Simulation summary

MACE-MPA-0 (machine-learned potential) predicts that MgY3N (space group Pm-3m) has a shear modulus (Hill average) of 42.23 GPa, a Young's modulus (Hill average) of 105.8 GPa, an elastic constant C11 of 110.2 GPa, an elastic constant C12 of 51.46 GPa, an elastic constant C44 of 53.89 GPa and a Poisson's ratio (Hill average) of 0.252. MACE-MPA-0+D3(BJ) (machine-learned potential) predicts that Hf2SnS4Se2 (space group P-3m1) has a shear modulus (Hill average) of 21.69 GPa, a Young's modulus (Hill average) of 53.79 GPa, an elastic constant C11 of 128.0 GPa, an elastic constant C12 of 31.23 GPa, an elastic constant C13 of 5.58 GPa and an elastic constant C33 of 36.07 GPa. rigid-ion Morse (force field) predicts that Ba3Ca4O7 (space group Immm) has a shear modulus (Hill average) of 37.41 GPa, a Young's modulus (Hill average) of 96.45 GPa, a Poisson's ratio (Hill average) of 0.289, a longitudinal speed of sound in a polycrystal of 5.081 km/s, a transverse speed of sound in a polycrystal of 2.767 km/s and an elastic Debye temperature of 360.1 K. DFT (PBEsol) predicts that Ga5PAs3Sb (space group Imm2, No. 44) has a shear modulus (Hill average) of 41.38 GPa, a Young's modulus (Hill average) of 103.1 GPa, a Poisson's ratio (Hill average) of 0.245, a Vickers hardness (empirical estimate) of 6.249 GPa and a longitudinal speed of sound in a polycrystal of 4.860 km/s.